compound & system & functional & remark & result \\
\hline
gaseous SiBr3I & name: tribromoiodosilane & r²SCAN-D4//ωB97X-D3(BJ) & not checked against measurements & vertical electron affinity 0.45 eV; electron affinity E(optimized neutral) − E(optimized anion) 1.62 eV; vertical detachment energy (VDE) of the anion 2.86 eV \\
gaseous Co(OH)2 & name: dihydroxocobalt & B2GP-PLYP-D3(BJ)//ωB97X-D3(BJ) & not checked against measurements; spin-contaminated & vertical electron affinity 0.80 eV; electron affinity E(optimized neutral) − E(optimized anion) 1.06 eV \\
gaseous TaI4 & name: tantalum tetraiodide & r²SCAN-D4//ωB97X-D3(BJ) & not checked against measurements; probably a little low, as the bonds to iodine come out too short & vertical electron affinity 2.08 eV; vertical detachment energy (VDE) of the anion 2.42 eV \\
gaseous [AlBr3]2 & name: aluminium tribromide dimer & r²SCAN-D4//ωB97X-D3(BJ) & not checked against measurements & vertical electron affinity 0.22 eV; AEA (anion rearranges) 2.08 eV; vertical detachment energy of the rearranged anion 4.53 eV \\
gaseous W(CO)(N2) & name: carbonyl(dinitrogen)tungsten & ωB97M-V//ωB97X-D3(BJ) & not checked against measurements; a ground state's spin is unsure; spin-contaminated; lacks the spin-orbit correction; not a one-electron transition, so may not be a spectrum's first strong band & vertical electron affinity 1.08 eV \\
gaseous CoI3 & name: cobalt triiodide & B2GP-PLYP-D3(BJ)//ωB97X-D3(BJ) & not checked against measurements; not a one-electron transition, so may not be a spectrum's first strong band; probably a little low, as the bonds to iodine come out too short & vertical electron affinity 3.78 eV; vertical detachment energy (VDE) of the anion 4.26 eV \\
gaseous Fe(CO)3 & name: tricarbonyliron & ωB97M-V//ωB97X-D3(BJ) & not checked against measurements; the double hybrid and the other functionals disagree; spin-contaminated & vertical electron affinity 0.93 eV \\
gaseous MnI2 & name: manganese diiodide & PBE0-D3(BJ)//ωB97X-D3(BJ) & not checked against measurements; probably a little low, as the bonds to iodine come out too short & vertical electron affinity 1.48 eV; vertical detachment energy (VDE) of the anion 1.51 eV \\
gaseous Co(CO)2(NO)(PH3) & name: dicarbonyl(nitrosyl)(phosphine)cobalt & B2GP-PLYP-D3(BJ)//ωB97X-D3(BJ) & not checked against measurements; the double hybrid and the other functionals disagree; spin-contaminated & vertical electron affinity -0.41 eV \\
gaseous MoCpMe & name: (cyclopentadienyl)(methyl)molybdenum & B2GP-PLYP-D3(BJ)//ωB97X-D3(BJ) & not checked against measurements; spin-contaminated; an electronic state is unsure & vertical electron affinity 0.26 eV \\
gaseous CoI2 & name: cobalt diiodide & r²SCAN-D4//ωB97X-D3(BJ) & not checked against measurements; probably a little low, as the bonds to iodine come out too short & vertical electron affinity 2.72 eV; vertical detachment energy (VDE) of the anion 2.83 eV \\
gaseous YI2(OH) & name: hydroxodiiodoyttrium & CCSD(T)//ωB97X-D3(BJ) & not checked against measurements; probably a little low, as the bonds to iodine come out too short & vertical electron affinity 1.12 eV; vertical detachment energy (VDE) of the anion 1.42 eV \\
gaseous Rh(C2H4)(CO) & name: carbonyl(ethylene)rhodium & ωB97M-V//ωB97X-D3(BJ) & not checked against measurements; unsure, as CCSD(T) disagrees & vertical electron affinity 1.17 eV; electron affinity E(optimized neutral) − E(optimized anion) 1.37 eV \\
gaseous RuS2 & name: ruthenium disulfide & ωB97M-V//ωB97X-D3(BJ) & not checked against measurements; a ground state's spin is unsure & vertical electron affinity 2.47 eV; electron affinity E(optimized neutral) − E(optimized anion) 2.69 eV; vertical detachment energy (VDE) of the anion 2.93 eV \\
gaseous TaCl2Br & name: bromodichlorotantalum & B2GP-PLYP-D3(BJ)//ωB97X-D3(BJ) & not checked against measurements; a ground state's spin is unsure; spin-contaminated & vertical electron affinity 1.34 eV \\
gaseous NbI3 & name: niobium triiodide & B2GP-PLYP-D3(BJ)//ωB97X-D3(BJ) & not checked against measurements; probably a little low, as the bonds to iodine come out too short & vertical electron affinity 2.12 eV; vertical detachment energy (VDE) of the anion 2.51 eV \\